Computed values

Formula; Functional; Result
rhombohedral CuInO2(01-12) with a rhombohedral Ga3PO7(11-20) overlayer; r2SCAN+rVV10; "work of separation (WoS) 1.53 J m-2; smallest cross-interface atomic separation 1.87 Å; interfacial dipole energy 0.66 eV"
F-43m CdTe(100) on P4/nmm CaHI(001); r2SCAN+rVV10 with HSE06 band edges; "valence-band offset (film minus the substrate) 1.69 eV; conduction-band offset (film minus the substrate) -0.93 eV"